{"compound": "Gd-Ru-Ga compound GdRu4Ga8", "space_group": "I4/mmm, No. 139", "method": "GGA-PBEsol", "mean density of states in a window of roughly ±0.4 eV centred on EF [states/eV per atom]": 0.706, "spin polarisation of the electronic states near the Fermi level [%]": -0.69, "maximum atom-resolved spin moment [μ_B]": 6.783}
{"compound": "titanium platinum nickel silicide (Ti2PtNiSi2)", "space_group": "P2_1/m, No. 11", "method": "AM05", "remark": "doubtful: the average over energy may be far from the value at the Fermi level itself, and can even change the other way", "mean density of states in a window of roughly ±0.4 eV centred on EF [states/eV per atom]": 0.508}
{"compound": "Br3Cl3Ru2", "space_group": "Pm, No. 6", "system": "+1% biaxial strain parallel to (001), zero out-of-plane strain", "method": "GGA-PBE", "remark": "doubtful", "mean density of states in a window of roughly ±0.4 eV centred on EF [states/eV per atom]": 0.633}
{"compound": "CGeSi2", "space_group": "P3m1, No. 156", "system": "-0.5% isotropic strain within the (0001) plane", "method": "LDA", "mean density of states in a window of roughly ±0.4 eV centred on EF [states/eV per atom]": 0.201}
{"compound": "NbWMo2Ge8", "space_group": "Pmmm", "system": "+2% uniaxial strain along [100], other dimensions held", "method": "LDA", "mean density of states in a window of roughly ±0.4 eV centred on EF [states/eV per atom]": 0.303}
{"compound": "Ru-Rh compound Ru11Rh", "space_group": "Amm2, No. 38", "method": "optB86b-vdW", "mean density of states in a window of roughly ±0.4 eV centred on EF [states/eV per atom]": 0.847}
{"compound": "titanium iridium silicide (TiIrSi)", "space_group": "Pnma, No. 62", "method": "GGA-PBE", "mean density of states in a window of roughly ±0.4 eV centred on EF [states/eV per atom]": 0.652}
{"compound": "CsW2O6", "space_group": "Fd-3m", "system": "+2% biaxial strain in the (001) plane, other dimensions held", "method": "PW91", "mean density of states in a window of roughly ±0.4 eV centred on EF [states/eV per atom]": 0.504}
{"compound": "PbPt3S4Se4", "space_group": "P2/m, No. 10", "method": "LDA", "mean density of states in a window of roughly ±0.4 eV centred on EF [states/eV per atom]": 0.270}
{"compound": "InAgO", "space_group": "C2/m", "method": "GGA-PBEsol", "mean density of states in a window of roughly ±0.4 eV centred on EF [states/eV per atom]": 0.117}
{"compound": "TaMo3S8", "space_group": "Imm2", "system": "-0.75% biaxial strain in the (010) plane", "method": "GFN1-xTB (tight binding)", "remark": "doubtful: it relaxed to a cell whose proportions differ from the given one's by over 8%", "mean density of states in a window of roughly ±0.4 eV centred on EF [states/eV per atom]": 0.333, "strain energy [meV per atom]": 1.087, "average of the two in-plane principal stresses (tension taken as positive) [GPa]": -1.479}
{"compound": "hafnium ruthenium titanium oxide (Hf2RuTiO8)", "space_group": "C222, No. 21", "method": "GGA-PBEsol", "mean density of states in a window of roughly ±0.4 eV centred on EF [states/eV per atom]": 0.289, "spin polarisation of the electronic states near the Fermi level [%]": -74.76}
{"compound": "wolfram (W)", "space_group": "I4/mmm, No. 139", "method": "r²SCAN", "mean density of states in a window of roughly ±0.4 eV centred on EF [states/eV per atom]": 0.591}
{"compound": "cobalt indium telluride (Co3In2Te2)", "space_group": "R-3m, No. 166", "system": "nonmagnetic calculation", "method": "r²SCAN", "mean density of states in a window of roughly ±0.4 eV centred on EF [states/eV per atom]": 0.859, "energy relative to the ferromagnetically initialized state [meV per Co atom]": 290.7}
{"compound": "copper cobaltite spinel", "system": "+1.6% biaxial strain parallel to (001), zero out-of-plane strain", "method": "GGA-PBE", "remark": "doubtful", "mean density of states in a window of roughly ±0.4 eV centred on EF [states/eV per atom]": 0.629, "spin polarisation of the electronic states near the Fermi level [%]": -45.50}
{"compound": "TiTa2Nb3N6", "space_group": "P3m1", "system": "+0.8% biaxial strain in the (0001) plane", "method": "LAK", "mean density of states in a window of roughly ±0.4 eV centred on EF [states/eV per atom]": 0.279}
{"compound": "W2MoReTe8", "space_group": "Pm", "system": "+1.6% uniaxial strain along [100], other dimensions held", "method": "GGA-PBE", "mean density of states in a window of roughly ±0.4 eV centred on EF [states/eV per atom]": 0.368}
{"compound": "rhodium platinum oxide (RhPtO4)", "space_group": "Pmmm, No. 47", "method": "optB88-vdW", "mean density of states in a window of roughly ±0.4 eV centred on EF [states/eV per atom]": 0.572}
{"compound": "C3Cr2Nb2Si", "space_group": "P3m1, No. 156", "method": "r²SCAN", "mean density of states in a window of roughly ±0.4 eV centred on EF [states/eV per atom]": 0.483, "spin polarisation of the electronic states near the Fermi level [%]": 29.73, "maximum atom-resolved spin moment [μ_B]": 2.141}
{"compound": "magnesium aluminum antimonide (Mg14AlSb)", "space_group": "P-6m2, No. 187", "method": "GGA-PBE", "mean density of states in a window of roughly ±0.4 eV centred on EF [states/eV per atom]": 0.409}
{"compound": "ReS3SeW", "space_group": "P3m1, No. 156", "method": "revPBE", "mean density of states in a window of roughly ±0.4 eV centred on EF [states/eV per atom]": 0.459, "maximum atom-resolved spin moment [μ_B]": 0.010}
{"compound": "hafnium vanadium oxide (HfVO4)", "space_group": "P2_1/c, No. 14", "system": "+1.6% [010] uniaxial strain, lateral dimensions fixed", "method": "GGA-PBEsol", "mean density of states in a window of roughly ±0.4 eV centred on EF [states/eV per atom]": 0.425, "maximum atom-resolved spin moment [μ_B]": 0.991, "longitudinal stress in uniaxial tension (+) or compression (−) [GPa]": 4.732}
{"compound": "lithium copper manganese sulfide (LiCuMn4S8)", "space_group": "F-43m, No. 216", "system": "lattice parameters set to LiCuTi4S8 values", "method": "GGA-PBEsol", "remark": "doubtful", "mean density of states in a window of roughly ±0.4 eV centred on EF [states/eV per atom]": 0.518, "spin polarisation of the electronic states near the Fermi level [%]": -59.70}
{"compound": "hafnium tantalum niobium nitride (HfTa2Nb2N5)", "space_group": "Amm2, No. 38", "method": "LDA", "mean density of states in a window of roughly ±0.4 eV centred on EF [states/eV per atom]": 0.358}
{"compound": "RuPtAgAl", "space_group": "F-43m", "method": "GGA-PBEsol", "mean density of states in a window of roughly ±0.4 eV centred on EF [states/eV per atom]": 0.863}
{"compound": "La-Rh compound LaRh3", "space_group": "R-3m, No. 166", "method": "RPBE", "mean density of states in a window of roughly ±0.4 eV centred on EF [states/eV per atom]": 1.014}
{"compound": "lithium vanadium oxide (LiV2O4)", "space_group": "P2_1/m, No. 11", "system": "-3% uniaxial strain parallel to [001]", "method": "GGA-PBE", "mean density of states in a window of roughly ±0.4 eV centred on EF [states/eV per atom]": 0.513, "spin polarisation of the electronic states near the Fermi level [%]": 92.20, "maximum atom-resolved spin moment [μ_B]": 1.118}
{"compound": "Al8As4NSb3", "space_group": "P3m1, No. 156", "system": "under 0.5 GPa", "method": "LDA", "mean density of states in a window of roughly ±0.4 eV centred on EF [states/eV per atom]": 0.085}
{"compound": "PtS5Se3W3", "space_group": "P3m1, No. 156", "method": "r2SCAN+D3(BJ)", "mean density of states in a window of roughly ±0.4 eV centred on EF [states/eV per atom]": 0.217}
{"compound": "C2Ge3S2", "space_group": "P3, No. 143", "method": "GGA-PBEsol", "mean density of states in a window of roughly ±0.4 eV centred on EF [states/eV per atom]": 0.192}
{"compound": "klockmannite CuSe", "space_group": "P63/mmc", "method": "rVV10", "mean density of states in a window of roughly ±0.4 eV centred on EF [states/eV per atom]": 0.338}
{"compound": "Au-Cu-In-Sn compound Au2CuIn3Sn6", "space_group": "P3m1, No. 156", "system": "+1.6% isotropic strain within the (0001) plane", "method": "PBE+D3", "mean density of states in a window of roughly ±0.4 eV centred on EF [states/eV per atom]": 0.450}